## ZnGa2Se2S2 (space group P1)
DFT (r2SCAN) results
shear elastic modulus: 29.6 GPa
elastic modulus: 73.5 GPa
Poisson's ratio (μ): 0.24
crystallographic density D_x: 4.49 g/cm^3
bulk modulus −V(∂P/∂V): 47.4 GPa
universal anisotropy index A^U: 0.94

## ScCo3Al2 (space group P-3m1)
DFT (r2SCAN) results
shear elastic modulus: 95.5 GPa
elastic modulus: 231 GPa
Poisson's ratio (μ): 0.21
crystallographic density D_x: 6.07 g/cm^3
bulk modulus −V(∂P/∂V): 134 GPa
universal anisotropy index A^U: 0.26

## YMg2Pd4Zn (space group R-3m)
DFT (r2SCAN) results
shear elastic modulus: 17.4 GPa
elastic modulus: 49.2 GPa
Poisson's ratio (μ): 0.42
crystallographic density D_x: 7.73 g/cm^3
bulk modulus −V(∂P/∂V): 99.4 GPa
universal anisotropy index A^U: 7.6

## C20H10O18Sm2 (space group P-1)
r2SCAN+rVV10 results
shear elastic modulus: 19.5 GPa
elastic modulus: 51.9 GPa
Poisson's ratio (μ): 0.33
crystallographic density D_x: 2.72 g/cm^3
bulk modulus −V(∂P/∂V): 44.7 GPa
universal anisotropy index A^U: 7.3

## Co5RhAl6 (space group Cmmm)
DFT (r2SCAN) results
shear elastic modulus: 128 GPa
elastic modulus: 310 GPa
Poisson's ratio (μ): 0.21
crystallographic density D_x: 6.59 g/cm^3
bulk modulus −V(∂P/∂V): 177 GPa
universal anisotropy index A^U: 0.19

## PtZnGa2 (space group Cmcm)
DFT (r2SCAN) results
shear elastic modulus: 30.5 GPa
elastic modulus: 83.6 GPa
Poisson's ratio (μ): 0.37
crystallographic density D_x: 10.3 g/cm^3
bulk modulus −V(∂P/∂V): 96.4 GPa
universal anisotropy index A^U: 5.5

## triple perovskite Ba3CoNb2O9
r2SCAN+U results
shear elastic modulus: 77.4 GPa
elastic modulus: 198 GPa
Poisson's ratio (μ): 0.28
crystallographic density D_x: 6.45 g/cm^3
bulk modulus −V(∂P/∂V): 147 GPa
universal anisotropy index A^U: 0.25

## NbCo2Rh (space group P4/mmm)
DFT (r2SCAN) results
shear elastic modulus: 103 GPa
elastic modulus: 265 GPa
Poisson's ratio (μ): 0.29
crystallographic density D_x: 10 g/cm^3
bulk modulus −V(∂P/∂V): 204 GPa
universal anisotropy index A^U: 1.5

## K3NpMo2O10 (space group P-1)
DFT (r2SCAN) results
shear elastic modulus: 15.2 GPa
elastic modulus: 39.1 GPa
Poisson's ratio (μ): 0.29
crystallographic density D_x: 4.15 g/cm^3
bulk modulus −V(∂P/∂V): 29.5 GPa
universal anisotropy index A^U: 1.3

## MgPtSi2 (space group P2_1/m)
DFT (r2SCAN) results
shear elastic modulus: 41.5 GPa
elastic modulus: 112 GPa
Poisson's ratio (μ): 0.34
crystallographic density D_x: 6.86 g/cm^3
bulk modulus −V(∂P/∂V): 113 GPa
universal anisotropy index A^U: 1.5

## BaB12H12 (space group P31c)
DFT (r2SCAN) results
shear elastic modulus: 9.1 GPa
elastic modulus: 23.3 GPa
Poisson's ratio (μ): 0.29
crystallographic density D_x: 1.71 g/cm^3
bulk modulus −V(∂P/∂V): 18.4 GPa
universal anisotropy index A^U: 0.11

## CaCoGe3 (space group I4mm)
DFT (r2SCAN) results
shear elastic modulus: 40.8 GPa
elastic modulus: 107 GPa
Poisson's ratio (μ): 0.31
crystallographic density D_x: 5.91 g/cm^3
bulk modulus −V(∂P/∂V): 91.8 GPa
universal anisotropy index A^U: 0.05

## TaNbZn4 (space group F-43m)
DFT (r2SCAN) results
shear elastic modulus: 102 GPa
elastic modulus: 253 GPa
Poisson's ratio (μ): 0.24
crystallographic density D_x: 10.1 g/cm^3
bulk modulus −V(∂P/∂V): 163 GPa
universal anisotropy index A^U: 0.01

## Ni5Ir (space group P-62m)
DFT (r2SCAN) results
shear elastic modulus: 92.6 GPa
elastic modulus: 246 GPa
Poisson's ratio (μ): 0.33
crystallographic density D_x: 11.9 g/cm^3
bulk modulus −V(∂P/∂V): 241 GPa
universal anisotropy index A^U: 0.43

## Th3Bi4 (space group I-43d)
r2SCAN+rVV10 results
shear elastic modulus: 41.2 GPa
elastic modulus: 105 GPa
Poisson's ratio (μ): 0.27
crystallographic density D_x: 11.4 g/cm^3
bulk modulus −V(∂P/∂V): 76.9 GPa
universal anisotropy index A^U: 0.07

## CaPd3Bi2 (space group C2/m)
DFT (r2SCAN) results
shear elastic modulus: 12.9 GPa
elastic modulus: 36.5 GPa
Poisson's ratio (μ): 0.42
crystallographic density D_x: 9.81 g/cm^3
bulk modulus −V(∂P/∂V): 72.3 GPa
universal anisotropy index A^U: 9.4